First-principles data

Calculations on the reaction Hf(MeCp)2(NH3)* → Hf(MeCp)(NH3)* + (MeCp)* on Hf/N-terminated HfN(100) with optB88-vdW//rev-vdW-DF2 (remark: this method puts whole depositions too far uphill) yield a ΔE_rxn (species adsorbed separately) of -0.68 eV.